## near-interface V_Ga, fully strained (pseudomorphic) Al0.5Ga0.5N on GaN(0001), 6.0 Å into the Al0.5Ga0.5N from interface 2, the N face, (000-1), of GaN against Al0.5Ga0.5N, at a site bonded to 4 N
HSE06 results
remark: one site in one model; the defect moves or rebonds away from this site; a broken-symmetry spin state; this method missed its lab check
effective correlation energy U (charge +2): -0.67 eV
effective correlation energy U (charge +1): 0.31 eV

## near-interfacial dangling bond on a C atom that replaces a top-layer Si and bonds to three other C atoms in SiO2-covered polar-face 4H-SiC (model 4), 1.1 Å into the 4H-SiC from interface 1, the Si face, (0001), of 4H-SiC against SiO2
TASK results
remark: one site in one model; the same calculation in HSE06 failed its lab check
effective correlation energy U (charge 0): 1.91 eV

## N on O's site in amorphous InGaZnO4 of low density (5.24 g/cm³), at an O site originally bonded to Zn at 2.02 Å, Zn at 2.04 Å, In at 2.22 Å, In at 2.23 Å
DD-PBE0 results
remark: a learned potential made the glass; not checked against measurements, and a related check on crystals missed; a single hole may be bound too weakly; one site in one model; includes a lasting rearrangement of the glass
effective correlation energy U: -0.26 eV

## interstitial molecular O2 in amorphous indium gallium oxide (In:Ga = 2:1), at a site beside a void where it rests at charge 0 as a triplet O2 molecule, with O bonded to In at 2.40 Å, and O bonded to In at 2.63 Å
DD-PBE0 results
remark: a learned potential made the glass; not checked against measurements, and a related check on crystals missed; one site in one model
effective correlation energy U: 1.11 eV

## interstitial O in amorphous In2O3, at a site where it rests at charge 0 as a peroxide ion, with O bonded to In at 2.20 Å, In at 2.49 Å, In at 2.58 Å, In at 2.65 Å, and O bonded to In at 2.21 Å, In at 2.27 Å, In at 2.31 Å
HISS results
remark: a learned potential made the glass; not checked against measurements, and a related check on crystals missed; a single hole may be bound too weakly; one site in one model
effective correlation energy U: -1.02 eV

## interstitial O in amorphous Ga-Zn oxide (Ga:Zn = 5:1), at a site where it rests at charge 0 as a peroxide ion, with O bonded to Zn at 2.05 Å, Ga at 2.11 Å, Ga at 2.34 Å, and O bonded to Ga at 1.83 Å
DD-PBE0 results
remark: a learned potential made the glass; not checked against measurements, and a related check on crystals missed; a single hole may be bound too weakly; one site in one model
effective correlation energy U: -0.61 eV

## an interstitial O2 molecule in amorphous In-Zn oxide (In:Zn = 1:2), at a site beside a void where it rests at charge 0 as a triplet O2 molecule, with O bonded to In at 2.52 Å, In at 2.55 Å, and O bonded to Zn at 2.49 Å
r2SCAN results
remark: a learned potential made the glass; not checked against measurements, and a related check on crystals missed; one site in one model; includes a lasting rearrangement of the glass
effective correlation energy U: 0.05 eV

## interstitial O near the interface of amorphous HfO2 on amorphous In3GaZn2O8, 1.0 Å into the amorphous HfO2 from interface 1, bonded to 1 In + 2 O at charge +2, bonded to 1 Hf + 1 In + 1 Zn at charge -2
TASK results
remark: one site in one model; the same calculation in HSE06 missed its lab check
effective correlation energy U (charge +1): 1.69 eV
effective correlation energy U (charge 0): 0.44 eV
effective correlation energy U (charge -1): -0.33 eV

## H_i near the m-HfO2(001)/a-SiO2 interface, 1.5 Å into the amorphous SiO2 from interface 1, bonded to 1 O at charge +1, bonded to 1 Hf + 1 Si at charge -1
TASK results
remark: one site in one model; the H stays a proton, with its electrons on the stack's own atoms; the same calculation in HSE06 missed its lab check
effective correlation energy U (charge 0): -2.70 eV

## interstitial oxygen in amorphous indium zinc oxide (In:Zn = 2:1), at a site where it rests at charge 0 as a peroxide ion, with O bonded to In at 2.18 Å, In at 2.28 Å, In at 2.38 Å, In at 2.59 Å, and O bonded to In at 2.23 Å, In at 2.33 Å, In at 2.49 Å
HSE06 results
remark: a learned potential made the glass; not checked against measurements, and a related check on crystals missed; a single hole may be bound too weakly; one site in one model; a lower form of another sort isn't counted
effective correlation energy U: -0.80 eV

## interstitial hydrogen near the interface between Si4O5N2 and Si(001), 0.9 Å into the Si from interface 2, bonded to 1 N at charge +1, bonded to 1 Si at charge -1
r2SCAN results
remark: one site in one model; its depth differs with its charge; the same calculation in HSE06 missed its lab check
effective correlation energy U (charge 0): -0.45 eV

## interstitial O in amorphous In-Ga-Zn oxide (In:Ga:Zn = 2:1:2), at a site where it rests at charge 0 as a peroxide ion, with O bonded to Ga at 1.93 Å, In at 2.32 Å, In at 2.50 Å, and O bonded to Ga at 1.99 Å, Zn at 2.05 Å
HISS results
remark: a learned potential made the glass; not checked against measurements, and a related check on crystals missed; a single hole may be bound too weakly; one site in one model; includes a lasting rearrangement of the glass
effective correlation energy U: -0.99 eV